Simulation summary

compound & symmetry & case & theory & result \\
\hline
FeSbSe & P2_1/c & 57Fe Mössbauer spectrum & r²SCAN & Fe Mössbauer shift δ (w.r.t. alpha-Fe) 0.37 mm/s; QS(Fe) -0.81 mm/s; V_zz(Fe) -4.82 ×10²¹ V/m²; Fe-site field-gradient asymmetry parameter 0.21 \\
Ti4FeN2 & Cmcm & 57Fe Mössbauer spectrum & r²SCAN & Fe Mössbauer shift δ (w.r.t. alpha-Fe) -0.52 mm/s; QS(Fe) 0.98 mm/s; V_zz(Fe) 5.15 ×10²¹ V/m²; Fe-site field-gradient asymmetry parameter 0.95 \\
(NH4)2SrFe(CN)6 & P2_1/c & 57Fe Mössbauer spectrum & r2SCAN+rVV10 & Fe Mössbauer shift δ (w.r.t. alpha-Fe) -0.22 mm/s; QS(Fe) 0.06 mm/s; V_zz(Fe) 0.32 ×10²¹ V/m²; Fe-site field-gradient asymmetry parameter 0.95 \\
FeAm4OS6 & P6_3mc & 57Fe Mössbauer spectrum & r²SCAN & Fe Mössbauer shift δ (w.r.t. alpha-Fe) 0.62 mm/s; QS(Fe) 0.17 mm/s; V_zz(Fe) 1.03 ×10²¹ V/m²; Fe-site field-gradient asymmetry parameter 0.00; integrated spin magnetisation in the sphere centred on the iron site 3.57 μB \\
FeIr5Al6 & Cmmm & 57Fe Mössbauer spectrum & r²SCAN & Fe Mössbauer shift δ (w.r.t. alpha-Fe) 0.42 mm/s; QS(Fe) -0.14 mm/s; V_zz(Fe) -0.82 ×10²¹ V/m²; Fe-site field-gradient asymmetry parameter 0.39 \\
NaFeNbS3 & P2_1/m & 57Fe Mössbauer spectrum & r²SCAN & Fe Mössbauer shift δ (w.r.t. alpha-Fe) 0.45 mm/s; QS(Fe) -0.38 mm/s; V_zz(Fe) -2.29 ×10²¹ V/m²; Fe-site field-gradient asymmetry parameter 0.10; integrated spin magnetisation in the sphere centred on the iron site 2.70 μB \\
Ti6FeRu5 & Immm & 57Fe Mössbauer spectrum & r²SCAN & Fe Mössbauer shift δ (w.r.t. alpha-Fe) -0.09 mm/s; QS(Fe) -0.05 mm/s; V_zz(Fe) -0.30 ×10²¹ V/m²; Fe-site field-gradient asymmetry parameter 0.71 \\
C6H5FeO5S & C2/c & 57Fe Mössbauer spectrum & r2SCAN+rVV10 & Fe Mössbauer shift δ (w.r.t. alpha-Fe) -0.20 mm/s; QS(Fe) -0.84 mm/s; V_zz(Fe) -4.98 ×10²¹ V/m²; Fe-site field-gradient asymmetry parameter 0.26 \\
C24H16Cu2FeI4N8 & P-1 & 57Fe Mössbauer spectrum & r2SCAN+rVV10 & Fe Mössbauer shift δ (w.r.t. alpha-Fe) 0.32 mm/s; QS(Fe) 0.58 mm/s; V_zz(Fe) 3.35 ×10²¹ V/m²; Fe-site field-gradient asymmetry parameter 0.45 \\
AgFe2I6Cl2 & P-3 & 57Fe Mössbauer spectrum & r2SCAN+rVV10 & Fe Mössbauer shift δ (w.r.t. alpha-Fe) 0.30 mm/s; QS(Fe) -0.59 mm/s; V_zz(Fe) -3.53 ×10²¹ V/m²; Fe-site field-gradient asymmetry parameter 0.00; integrated spin magnetisation in the sphere centred on the iron site 3.54 μB \\
La6FeCu2 & P21/c & 57Fe Mössbauer spectrum & r²SCAN & Fe Mössbauer shift δ (w.r.t. alpha-Fe) -0.70 mm/s; QS(Fe) -0.75 mm/s; V_zz(Fe) -4.46 ×10²¹ V/m²; Fe-site field-gradient asymmetry parameter 0.24 \\
RbFePuSe3 & P2_1/m & 57Fe Mössbauer spectrum & r2SCAN+rVV10 & Fe Mössbauer shift δ (w.r.t. alpha-Fe) 0.54 mm/s; QS(Fe) -1.09 mm/s; V_zz(Fe) -6.06 ×10²¹ V/m²; Fe-site field-gradient asymmetry parameter 0.71; integrated spin magnetisation in the sphere centred on the iron site 3.31 μB \\
marcasite-type FeP2 & - & 57Fe Mössbauer spectrum & r²SCAN & Fe Mössbauer shift δ (w.r.t. alpha-Fe) 0.03 mm/s; QS(Fe) -2.06 mm/s; V_zz(Fe) -10.9 ×10²¹ V/m²; Fe-site field-gradient asymmetry parameter 0.92 \\
Pa2FePt3Si4 & P-4m2 & 57Fe Mössbauer spectrum & r²SCAN & Fe Mössbauer shift δ (w.r.t. alpha-Fe) 0.30 mm/s; QS(Fe) -0.38 mm/s; V_zz(Fe) -2.29 ×10²¹ V/m²; Fe-site field-gradient asymmetry parameter 0.00; integrated spin magnetisation in the sphere centred on the iron site 1.93 μB \\
Ti3Fe2Be & P4/mmm & 57Fe Mössbauer spectrum & r²SCAN & Fe Mössbauer shift δ (w.r.t. alpha-Fe) -0.32 mm/s; QS(Fe) -0.04 mm/s; V_zz(Fe) -0.26 ×10²¹ V/m²; Fe-site field-gradient asymmetry parameter 0.00 \\
La6FeIn2 & I4/mmm & 57Fe Mössbauer spectrum & r²SCAN & Fe Mössbauer shift δ (w.r.t. alpha-Fe) -0.65 mm/s; QS(Fe) -1.88 mm/s; V_zz(Fe) -11.3 ×10²¹ V/m²; Fe-site field-gradient asymmetry parameter 0.00 \\